{"compound": "monoclinic Cu2InSeS2", "space_group": "Cc", "method": "r2SCAN", "elastic constant C44 [GPa]": 18.7, "elastic constant C55 [GPa]": 20.2, "elastic constant C66 [GPa]": 28.6, "elastic constant C15 [GPa]": 9.8, "elastic constant C25 [GPa]": -9.6, "elastic constant C35 [GPa]": -1.8}
{"compound": "ZnGa4Al5", "space_group": "Pmmm", "method": "r2SCAN", "atomic volume [Å³/atom]": 16.3}
{"compound": "monoclinic Ca2ScHfSb4", "space_group": "P2/m", "method": "r2SCAN+rVV10", "absorptive part ε2 of the interband dielectric function averaged from 800 to 2500 nm": 15}
{"compound": "triclinic C20H15N3O2", "space_group": "P-1", "method": "r2SCAN + spin-orbit coupling", "VB spin splitting [meV]": 0.00, "valence-band spin-splitting strength αv [eV Å]": 0.00, "energy separation of the spin-split conduction bands [meV]": 0.00, "k-linear conduction-band spin-splitting coefficient [eV Å]": 0.00}